With DD-PBE0 on HSE06 geometries, we obtain for Sc on Si's site next to interstitial C in 4H-SiC (P63mc) (4H polytype, charge -2, spin 1/2, on the quasi-cubic site of Si, about Cs symmetry, nucleus: Sc with 5 C at 2.09 to 2.17 Å, part of the defect, 2.09 Å from the atom with the most spin) a spin-up minus spin-down electron count in the atom's Voronoi cell of 0.128 electrons. With r2SCAN on HSE06 geometries, we obtain for tantalum on the hafnium site next to nitrogen on the oxygen site in monoclinic HfO2 (charge -1, spin 1/2, on the O site with 4 Hf at a mean 2.20 Å, about C1 symmetry, nucleus: Hf with 6 O at 2.06 to 2.26 Å and 1 N at 2.11 Å, 3.48 Å from the atom with the most spin) a spin-up minus spin-down electron count in the atom's Voronoi cell of 0.013 electrons.